Simulation summary

MoO3·H2O (space group P21) was studied in r2SCAN meta-GGA, where its high-frequency dielectric constant ε∞ (r2SCAN) equals 4.42.
A15 Mo3Pt was studied in time-dependent r²SCAN, where its main EELS peak energy (TDDFT) equals 26.1 eV.